Simulation summary

compound; space group; theory; speed of sound (shear waves, polycrystal) [km/s]; Debye temperature from elastic constants [K]
cubic PbMgBa6O2; Fm-3m, #225; HSE06; 1.464; 151.1
monoclinic Hf2Y4AsP5; C2/m, #12; PET-OMat-S (machine-learned potential); 3.252; 387.6
CsRbH2Br3Cl; C2; PBEsol; 1.253; 132.8
Mg5ZnGeO8; Immm; rigid-ion Morse (force field); 4.522; 692.5
orthorhombic In4Ni2LuY; Amm2, #38; MACE-MPA-0 (machine-learned potential); 1.944; 236.5
triclinic Al2Cu2Se2TeS; P1, #1; PET-OMat-S (machine-learned potential); 2.445; 288.1
monoclinic Sn2TiZrZn2O10; Cm, #8; SevenNet-0 (machine-learned potential); 2.963; 418.4
Mg3HfTi2N6; C2/m; PBEsol; 5.109; 775.1